Within GGA-PBEsol, KPH2 [Imm2] is found to have a lowest Γ-point phonon frequency excluding acoustic modes (imaginary reported as negative) of 103.5 cm⁻¹, an average electronic part of the relative permittivity of 3.467 and an orientationally averaged refractive index in the long-wavelength limit of 1.862.
Within r2SCAN meta-GGA, Rb2SnBrI3 [Immm, No. 71] is found to have an E_f of -1.40 eV/atom.
NaTlFe2O4 [C2, No. 5] was studied in HSE06 hybrid DFT, where its calculated bandgap energy equals 3.14 eV.
CoPdNi2 [R3m, No. 160] (ε_biax = +2.4% in the (0001) plane, all other strains zero) was studied in HISS (remark: doubtful: the cell isn't fully relaxed), where its calculated bandgap energy equals 0.00 eV.
LiHg2TlSe2S2 [C2] was studied in HSE06 hybrid DFT, where its calculated direct gap E_g,dir equals 1.043 eV.
Y2RuSi [Amm2, No. 38] was studied in PET-OMAD-S (machine-learned potential) (remark: without LO-TO splitting), where its maximum zone-center phonon frequency (no LO-TO splitting) equals 342 cm⁻¹.
Within GGA-PBEsol, Cd2ZrN2 [P-3m1, No. 164] is found to have an E_f of -0.59 eV/atom.
Within rMS-RPBEl, ordered Ba0.25Sr0.75S0.25Se0.75 [Pmmm, No. 47] is found to have a hole eff. mass (directional harmonic avg.) of 0.536 m_e and an excess enthalpy over a mechanical mixture of Pmmm Ba4SSe3 and Pmmm Sr4SSe3 of 13.17 meV per atom.